Within r²SCAN, the N2 interstitial in melt-quenched amorphous InGaZnO4 (quench rate: 270 K/ps) (remark: a learned potential made the glass; not checked against measurements; a lower hop is often missed; one hop doesn't show how mobile it is) is found to have a standard deviation over sites beside voids of the lowest single-hop barrier (charge 0, N2 moves to another place) of 0.92 eV.
Within r²SCAN, an O atom (of a hydroxyl; neighbours Zn at 2.03 Å (which has 5 O), In at 2.23 Å (5 O); H at 0.977 Å; 0.98 Å from the defect) at two interstitial H from a split H2 (charge 0; as one H on metal and a hydroxyl; the metals nearest to either H are Zn at 1.6 Å, Zn at 1.7 Å, Zn at 2.5 Å, Zn at 2.5 Å and In at 2.7 Å) in amorphous InZnO_x (In/Zn = 1/3) (remark: not checked against measurements; a learned potential made the glass; includes a lasting rearrangement of the glass; with the core hole its sign may differ) is found to have an initial-state O 1s binding-energy shift (relative to its element's mean in the defect-free film) of 0.43 eV and an initial-state O 1s binding-energy shift (relative to the same atom without the defect) of 0.53 eV.